gaseous BH(OH2) (name: aquahydridoboron) was studied in ωB97M-V//ωB97X-D3(BJ) (remark: a structure keeps a stray imaginary mode; the neutral has a lower form), where its energy of the optimised cation relative to the vertically ionised molecule equals -0.59 eV. Within rev-vdW-DF2//r2SCAN+rVV10, the reaction HCl(g) → Cl(surface) + 1/2 H2(g) on Cl-covered Al(100) at a coverage of 6.3 Cl atoms/nm², starting from the clean surface (cell area 1.27 nm²) (remark: r2SCAN+rVV10 missed its lab check; a rebuilt layer, which a real surface needn't reach) is found to have an integral reaction energy at this coverage, averaged from zero coverage of -1.38 eV. Within LAK on r2SCAN geometries, an O atom (bonded to 2 In, 1 Ga and 1 Zn; to 1 In, 1 Ga and 1 Zn without the defect; 3.90 Å from the defect) at interstitial H (charge +1; as a hydroxyl; nearest metals Zn at 2.5 Å, In at 2.6 Å, In at 2.7 Å, In at 2.9 Å and In at 3.2 Å) in amorphous In-Ga-Zn oxide (In:Ga:Zn = 2:1:1) (remark: such values missed their lab check; a learned potential made the glass) is found to have a ¹⁷O quadrupole coupling constant (C_Q) of -2.01 MHz. Within rev-vdW-DF2, Mo(CO)(NO) adsorbed on Mo(111) (remark: some starts fell apart, so it may be short-lived) is found to have a shortest bond from adsorbate Mo to surface Mo of 2.64 Å, a smallest bond length between C of the adsorbate and Mo of the surface of 2.22 Å, a smallest bond length between O of the adsorbate and Mo of the surface of 2.29 Å, a smallest bond length between N of the adsorbate and Mo of the surface of 2.04 Å, an intramolecular Mo–C bond length of the adsorbed species of 1.98 Å and an intramolecular C–O bond length of the adsorbed species of 1.27 Å. The reaction O-TaCl4* + AlMe3 → O-TaMeCl3* + AlMe2Cl (ligand swap with a co-reactant; following O-H* + TaCl5 → O-TaCl4* + HCl; the grafted Ta is bonded to one O and one OH of the surface) on OH-terminated α-cristobalite SiO2(101), 4.9 single SiOH/nm² (surface supercell of 1.63 nm²) was studied in RPBE//r2SCAN+rVV10 (remark: not checked against measurements), where its pre-reaction adsorption energy, negative when bound equals -0.21 eV, its energy change on going from the separated reactants to the separated products equals -0.57 eV, its overall reaction energy at the best site found, separated reactants to separated products equals -0.42 eV, its reaction energy to the adsorbed product state, referenced to the separated reactants, before desorption equals -0.60 eV and its desorption energy of the gas-phase product equals 0.03 eV. Within r2SCAN with HSE06 band edges, S substituting for O in corundum-type Ga2O3 is found to have a zero-phonon energy for electron capture at a centre of charge +1 of 3.20 eV, a Franck-Condon shift dFC for capture of an electron by a center of charge +1 of 0.96 eV, a mean phonon energy ħω for electron capture at q = +1 of 58 meV, a lower bound on the Huang–Rhys factor S for electron capture in charge state +1 of 16.5, a classical electron capture barrier for charge state +1 of 1.29 eV and a PL band width W(300 K) for electron capture by the +1 state of 0.62 eV. The reaction Si-CH3 + HCl → Si-Cl + CH4 of one molecule with one Si-CH3 bond in non-crystalline SiCN hydrogenated to 39 at.% H (cell formula Si36N22C28H54) (attack on Si bonded to 1 N and 3 C, cleaving one 1.87 Å bond to C that carries 3 H and 1 Si, at 111°, 111° and 112° to that bond, site chosen for low TS energy) was studied in PBE0-D3(BJ) on r2SCAN+rVV10 geometries (remark: the glass is a bond-switching model), where its calculated Eg (Γ point, unreacted cell without the molecule) equals 5.39 eV, its calculated Γ-point band gap of the supercell in the pre-reaction complex equals 5.40 eV and its calculated Γ-point band gap of the product supercell equals 5.37 eV. Oxygen atoms inserted at random interstitial positions in PtSi [Pnma] (3.0 defects per 100 lattice sites) was studied in DFT-PBEsol (remark: the perfect host distorts too; many defects may have changed form on relaxing), where its typical dNN(O–O) equals 5.20 Å, its typical shortest O–Pt distance for each O atom equals 2.14 Å, its typical shortest O–Si distance for each O atom equals 1.67 Å, its typical dNN(Pt–Pt) equals 2.85 Å, its typical shortest Pt–Si distance for each Pt atom equals 2.40 Å and its typical dNN(Si–Si) equals 2.82 Å. Within HSE06 (partly with r2SCAN force constants) + T-matrix, Mg substituting for Si in zincblende Ge0.5Si0.5 (ordered cell, defect charge -2) (remark: not checked against measurements; the change in the bonds probably reaches beyond the atoms calculated; the real, disordered material conducts heat much less well) is found to have a frequency of resonant phonon scattering of 2.3 THz. tetragonal (P42/nmc) Hf0.5Zr0.5O2 with Y on 12.5% of the cation sites, Ge on 6.25% of the cation sites and compensating vacancies on 3.12% of the O sites (stress-free, one quasi-random Hf13Zr13Y4Ge2O62 cell) was studied in DFT-PBEsol (remark: the same calculation in r2SCAN+rVV10 missed its lab check), where its energy difference from the polar Pca2_1 phase, E − E(Pca2_1) equals -36.8 meV per formula unit. Cd-doped ZnO (P63mc, 6.25% of Zn sites substituted, 2.6×10²¹ cm⁻³) (periodically repeated neutral dopants, lattice constants fixed at the undoped r2SCAN values, no SOC) was studied in DFT-r2SCAN (remark: not checked against measurements), where its ΔEV on doping (host-core aligned) equals 0.054 eV, its band-unfolding weight of the VBM state equals 94 %, its Cd contribution to the valence band maximum equals 2.3 %, its shift of the conduction band minimum on doping, referenced to the host atomic cores equals -0.063 eV, its spectral weight retained by the conduction band edge equals 99 % and its projection of the CBM state onto Cd equals 6.6 %. Within HSE06 on r2SCAN+rVV10 geometries, Mg/Ta co-substituted AlN in the layered hexagonal phase, kept flat, with cation-site fractions of 16.7% and 8.33%, respectively (epitaxially strained to the (0001) plane of the wurtzite phase at +2% biaxial strain, single Al36Mg8Ta4N48 SQS) (remark: not checked against measurements) is found to have an energy above the wurtzite film of 184.0 meV per formula unit. Within HSE06-D3//r2SCAN+rVV10, Zr(NMe2)4 adsorbed on bare anatase TiO2(101) (not dissociated, surface concentration 0.52E14 cm-2) (remark: not checked against measurements; partly dissociated, with a bond stretched by over 18%) is found to have an adsorption energy E_ads (negative = exothermic) of -3.93 eV. the gas-phase ion-pair formation e⁻ + InMe(NMe2)2 → InMe(NMe2)⁺ + NMe2⁻ + e⁻ was studied in B2GP-PLYP-D3(BJ)//ωB97X-D3(BJ) (remark: not checked against measurements), where its minimum energy thermochemically required for the reaction at 0 K equals 8.10 eV. Within LAK on r2SCAN geometries, an O atom (neighbours Zn at 2.05 Å (which has 5 O), In at 2.11 Å (4 O), In at 2.28 Å (6 O), In at 2.32 Å (4 O); 2.62 Å from the defect) at an O vacancy holding two H (charge 0; as two H on metals; the missing O was bonded to 4 In; nearest metals In at 2.1 Å, In at 2.2 Å, In at 2.2 Å, In at 2.3 Å and Zn at 3.5 Å) in amorphous In-Zn oxide (In:Zn = 1:1) (remark: such values missed their lab check; a learned potential made the glass) is found to have a ¹⁷O quadrupole coupling constant (C_Q) of 2.16 MHz and a ηQ of 0.24. Within harmonic transition-state theory on r2SCAN+rVV10//rev-vdW-DF2, the reaction CH2N* → CH2* + N* on Si-terminated NiSi2(111) (remark: the same calculation in rev-vdW-DF2 missed its lab check on barriers) is found to have a log10 of the rate constant of the forward reaction in s⁻¹ at 200 °C of -5.7, a log10 of the rate constant of the forward reaction in s⁻¹ at 300 °C of -2.6, a log10 of the rate constant of the forward reaction in s⁻¹ at 400 °C of -0.3 and a log10 kb (s⁻¹ per site, unit coverages) at 300 °C of 8.1.